DFT results

Crystal & Space group & System & Theory & Result \\
\hline
In$_4$Te$_3$ & Pnnm & ε$_{biax}$ = -4.5% in the (100) plane & GGA-PBEsol & strain energy per atom 30.35 meV per atom; mean in-plane normal stress in the tension-positive convention -3.481 GPa \\
Rh7Ag & Fm-3m & -2.4% biaxial strain in the (001) plane & PET-MAD-S 1.6 (machine-learned potential) & strain energy per atom 18.70 meV per atom; mean in-plane normal stress in the tension-positive convention -9.262 GPa \\
BiNaS$_2$ & I4$_1$/amd & under uniaxial strain of +1% in the [110] direction & GGA-PBEsol & strain energy per atom 0.494 meV per atom; longitudinal stress in uniaxial tension (+) or compression (−) 0.715 GPa \\
A15 SnV$_3$ & - & ε$_{biax}$ = -1% in the (111) plane & r²SCAN & strain energy per atom 1.334 meV per atom; mean in-plane normal stress in the tension-positive convention -1.000 GPa \\